Computed values

B3LYP-D4/C-PCM predicts that transition state 1 in the aqueous-phase Hf–O scission of the HfO2 model cluster Hf(OH)3-OHf(OH)3 by H3PO4 (6 further explicit waters, etchant at 1 mol/L, a path on which the metal first binds the new group; at this point: Hf-O forms) has a Hf-O distance (bond to the leaving group) of 2.178 Å, a magnitude of the imaginary frequency of 100 cm-1, a Hf-O distance (forming bond) of 2.794 Å and an angle between the forming bond and the bond to the leaving group of 78 degrees.
B3LYP-D4/C-PCM gives the third transition state in the aqueous cleavage of the Hf-O bond of Hf(OH)3-OHf(OH)3 (a cluster model of HfO2) by H3PO4 (4 further explicit waters, etchant at 1 mol/L, a path on which the metal first binds the new group; at this point: Hf-O breaks) a Hf-O distance (bond to the leaving group) of 2.978 Å and a magnitude of the imaginary frequency of 72 cm-1.
B3LYP-D4/C-PCM predicts that the third transition state in the aqueous cleavage of the Hf-O bond of Hf(OH)3-OHf(OH)3 (a cluster model of HfO2) by oxalic acid (3 further explicit waters, etchant at 1 mol/L, a path on which the metal first binds the new group; at this point: Hf-O breaks) has a Hf-O distance (bond to the leaving group) of 2.972 Å and a magnitude of the imaginary frequency of 70 cm-1.
B3LYP-D4/C-PCM predicts that the transition state in the aqueous cleavage of the Hf-O bond of Hf(OSiH3)2(OH)-OSiH3 (a cluster model of a silicate of Hf) by acid hydrolysis with H3O⁺ (3 further explicit waters, etchant at 1 mol/L, hydrolysis; at this point: Hf-O breaks) has a Hf-O distance (bond to the leaving group) of 2.837 Å and a magnitude of the imaginary frequency of 118 cm-1.
ωB97X-D3(BJ) predicts that gas-phase protolytic ligand exchange between HfI4 and CH3CH(CH3)OH forming Hf(CH3CH(CH3)O)I3 and HI has a Hf-O distance (new bond in the first product) of 1.86 Å, a Hf-O Mayer bond order (new bond in the first product) of 1.24, a Hirshfeld charge on the Hf in the first product of 0.51 e, a H-I distance (new bond in the second product) of 1.61 Å and a H-I Mayer bond order (new bond in the second product) of 0.99.